Simulation summary

chlorine-passivated Si(111) surface with one Cl per outermost Si atom, surface Si atom (bonded to 3 Si, and to C of the adsorbate; 2.0 Å below the adsorbate-free surface's top heavy atom) beside reacted CF2 (turned into CClF2 (with Cl from the slab, on Si)), adsorbate coverage of 0.87 per nm² / r2SCAN+rVV10 (remark: other products may be lower) / bond length d(Si-Si): 2.35 Å / Si(surface)-C(adsorbate) bond distance: 1.96 Å